Simulation summary

hexagonal CuSe / r2SCAN+rVV10 / net moment: 0.00 μB per atom